Calculated properties

r2SCAN+SOC run on Mg₅Au₄Ge (space group P4/mmm, tetragonal), (101) face, 9.5 Å film (remark: doubtful) finished: density of states within about 0.2 eV of the Fermi level = 0.273 states/eV per atom
DFT (LDA) run on TiNi₅Cu₂ (space group I4/mmm, tetragonal), (100) face, 9.0 Å film finished: calculated band gap = 0.00 eV